DFT results

DFT-r2SCAN run on hexagonal In₃IrRh₂Y₃ in P6̄2m, hexagonal finished: average interband dielectric loss factor ε″ over the 800–2500 nm band = 45
DFT-r2SCAN run on monoclinic WSrN₃ in C2/m, monoclinic finished: ΔE(VB1–VB2) = 0.48 eV
DFT-r2SCAN run on La2Pd2Pt in Immm finished: volume-normalized absorption cross section of a small nanosphere in water (400–700 nm) = 15 μm²/μm³, volume-normalized absorption cross section of a small nanosphere in water (700–1350 nm) = 7.1 μm²/μm³
DFT-r2SCAN run on orthorhombic InY₂Ge₂ in Cmmm, orthorhombic finished: ε_2^inter(0.5 eV) = 54, ε_2^inter(0.75 eV) = 37, ε_2^inter(1 eV) = 32, ε_2^inter(1.25 eV) = 28, ε_2^inter(1.5 eV) = 27, ε_2^inter(2 eV) = 25
DFT-r2SCAN run on rhombohedral Mg₃Ca₄ in R3̄, rhombohedral finished: L* (CIELAB colour) = 83, a* = 3, CIELAB b* = 5, CIELAB chroma = 6
r2SCAN+U+rVV10 run on monoclinic C₂H₈N₂O₇V₂Zn₂ in P2₁, monoclinic finished: bulk modulus B = 47 GPa
r2SCAN+U shifted to the HSE06 gap run on monoclinic FeLiF₄ in C2/c, monoclinic finished: refractive index for 589 nm light polarised parallel to the a-axis = 1.46, real part of the refractive index for E ∥ b at 589 nm = 1.47, refractive index n in the crystallographic c direction at λ = 589 nm = 1.47
DFT-r2SCAN run on tetragonal SnRu₅Ta₂B₂ in P4/mbm, tetragonal finished: orbital-resolved DOS at E_F for Ta 5d (eV⁻¹ per Ta atom) = 0.52, orbital-resolved DOS at E_F for Ru 4d (eV⁻¹ per Ru atom) = 0.28, orbital-resolved DOS at E_F for Sn 5s (eV⁻¹ per Sn atom) = 0.008, orbital-resolved DOS at E_F for Sn 5p (eV⁻¹ per Sn atom) = 0.056, orbital-resolved DOS at E_F for B 2p (eV⁻¹ per B atom) = 0.079
r2SCAN+rVV10 shifted to the HSE06 gap run on monoclinic BaLi₂GeSe₃S in Cm, monoclinic finished: static refractive index n(0) = 2.28, high-frequency dielectric constant = 5.18, refractive index at 589 nm = 2.39, long-wavelength birefringence = 0.046, Δn at 589 nm = 0.061, direct-transition absorption onset at α = 1 × 10⁴ cm⁻¹ = 3.54 eV
DFT-HSE06 run on C4H6CdO2S4 in C2/c finished: calculated smallest valence-to-conduction band separation at the same k-point = 3.38 eV, calculated E_g (with SOC) = 3.36 eV
r2SCAN shifted to the HSE06 gap run on rhombohedral Ba₇NbB₆O₁₈ in R3̄, rhombohedral finished: static refractive index n(0) = 1.76, high-frequency dielectric constant = 3.10, refractive index at 589 nm = 1.79, long-wavelength birefringence = 0.011, Δn at 589 nm = 0.011, direct-transition absorption onset at α = 1 × 10⁴ cm⁻¹ = 4.45 eV
DFT-r2SCAN run on orthorhombic Au₂Pd₃Hf in Cmmm, orthorhombic finished: D(E_F) with spin-orbit interaction = 0.32 per eV per atom
DFT-r2SCAN run on orthorhombic IrCoMnNb in Pmmm, orthorhombic finished: λ at the reflectance dip = 680 nm, R at the reflectance dip = 52 %
DFT-r2SCAN run on cubic Ta₄C₃N in Pm3̄m, cubic finished: Fermi-level density of states = 0.33 per eV per atom
r2SCAN+rVV10 run on CsNaIn2I4 in P2/m finished: distance to the convex hull = 96 meV per atom, cohesive energy (E_coh) = 2.61 eV/atom, mass density = 4.27 g/cc, formation energy per atom including spin-orbit coupling = -0.968 eV/atom
DFT-r2SCAN run on orthorhombic ZrHf₂MgN₄ in Imma, orthorhombic finished: number of 5d electrons per hafnium atom in filled states = 2.3, Hf 5d-band center vs. E_F (occupied states) = -4.93 eV, number of 4d electrons per zirconium atom in filled states = 2.4, Zr 4d-band center vs. E_F (occupied states) = -4.39 eV, number of 2p electrons per nitrogen atom in filled states = 4.3, N 2p-band center vs. E_F (occupied states) = -5.11 eV
DFT-r2SCAN run on hexagonal Ni₂Si₃ in P6₃/mmc, hexagonal finished: average volume of nickel atoms by Bader partitioning = 13.0 Å^3, average volume of silicon atoms by Bader partitioning = 12.7 Å^3
DFT-r2SCAN run on SrGaAl3 in I4mm finished: real part of the dielectric constant at a wavelength of 633 nm = 10, ε_2 at 633 nm = 31
r2SCAN+rVV10 run on monoclinic C₁₈H₁₆N₂S₄ in P2₁/c, monoclinic finished: mean net atomic charge of C from Bader analysis = 0.05 e, mean net atomic charge of H from Bader analysis = 0.05 e, mean net atomic charge of N from Bader analysis = -1.27 e, mean net atomic charge of S from Bader analysis = 0.20 e
DFT-r2SCAN run on hexagonal Zn₂AuCa₂P₃ in P6₃/mmc, hexagonal finished: elastic constant C11 = 154 GPa, elastic constant C12 = 67.4 GPa, elastic constant C13 = 35.1 GPa, elastic constant C33 = 116 GPa, elastic constant C44 = 36.2 GPa
DFT-r2SCAN run on orthorhombic PdRhTa in Cmcm, orthorhombic finished: number of 5d electrons per tantalum atom in filled states = 3.7, Ta 5d-band center vs. E_F (occupied states) = -3.33 eV, number of 4d electrons per rhodium atom in filled states = 8.2, Rh 4d-band center vs. E_F (occupied states) = -3.33 eV, number of 4d electrons per palladium atom in filled states = 9.2, Pd 4d-band center vs. E_F (occupied states) = -3.60 eV
DFT-r2SCAN run on orthorhombic SnCu₄Ni in Pmmn, orthorhombic finished: formation energy from the elements = 0.0 eV/atom
DFT-r2SCAN run on trigonal Sn₂Mg₆Ge in P3̄m1, trigonal finished: number of 5s electrons per tin atom in filled states = 1.7, Sn 5s-band center vs. VBM (occupied states) = -7.84 eV, number of 5p electrons per tin atom in filled states = 4.7, Sn 5p-band center vs. VBM (occupied states) = -2.39 eV, number of 4s electrons per germanium atom in filled states = 1.7, Ge 4s-band center vs. VBM (occupied states) = -8.88 eV
DFT-r2SCAN run on hexagonal Ag₂MgLa in P6₃/mmc, hexagonal finished: zz component of the La electric-field-gradient tensor in its principal axis system = -3.45 ×10²¹ V/m², η_Q(La) = 0.00, abs(C_Q) for La = 17.2 MHz, highest nuclear quadrupole resonance frequency of lanthanum = 3.68 MHz, zz component of the Mg electric-field-gradient tensor in its principal axis system = 1.94 ×10²¹ V/m², η_Q(Mg) = 0.00
r2SCAN+rVV10 run on trigonal Nb₃TeI₄Cl₃ in P3m1, trigonal finished: Pugh's ratio B/G = 1.68, P-wave velocity V_P = 2.90 km s⁻¹, transverse speed of sound = 1.67 km s⁻¹, v_m = 1.85 km s⁻¹, Debye characteristic temperature = 179 K, minimum lattice contribution to the thermal conductivity = 0.36 W/m·K
DFT-r2SCAN run on cubic AuPd₄Se₈ in F4̄3m, cubic finished: average volume of gold atoms by Bader partitioning = 27.2 Å^3, average volume of palladium atoms by Bader partitioning = 15.8 Å^3, average volume of selenium atoms by Bader partitioning = 25.8 Å^3
DFT-r2SCAN run on rhombohedral Pa₄BaO₁₀ in R3̄m, rhombohedral finished: μ_0M_s = 0.11 T, P(E_F) = 95 %
r2SCAN+rVV10 run on triclinic C₁₈H₂₂CuN₄O₆ in P1̄, triclinic finished: nearest-neighbour N–H distance = 1.03 angstrom, nearest-neighbour H–C distance = 1.07 angstrom, nearest-neighbour C–O distance = 1.22 angstrom, nearest-neighbour N–C distance = 1.34 angstrom, nearest-neighbour Cu–O distance = 1.95 angstrom
r2SCAN+rVV10 run on monoclinic As₂O₃ in P2₁, monoclinic finished: formation energy from the elements = -1.3 eV/atom [expt.: As2O3 (phase not stated): formation enthalpy -656.8 kJ/mol]
DFT-r2SCAN run on ScZrPt2Zn2 in P-3m1 finished: abs(C_Q) for Zr = 8.08 MHz, highest nuclear quadrupole resonance frequency of zirconium = 2.42 MHz, zz component of the Zn electric-field-gradient tensor in its principal axis system = 10.4 ×10²¹ V/m², η_Q(Zn) = 0.00, abs(C_Q) for Zn = 30.8 MHz, highest nuclear quadrupole resonance frequency of zinc = 9.24 MHz
DFT-r2SCAN run on tetragonal Ti₂Zr₂Sc in P4/mbm, tetragonal finished: abs(C_Q) for Zr = 19.2 MHz, highest nuclear quadrupole resonance frequency of zirconium = 5.63 MHz, zz component of the Ti electric-field-gradient tensor in its principal axis system = 0.90 ×10²¹ V/m², η_Q(Ti) = 0.48, abs(C_Q) for Ti = 5.40 MHz, highest nuclear quadrupole resonance frequency of titanium = 1.13 MHz
DFT-HSE06 run on AgCuHgF6 in P42nm finished: calculated smallest valence-to-conduction band separation at the same k-point = 0.79 eV, calculated E_g (with SOC) = 0.76 eV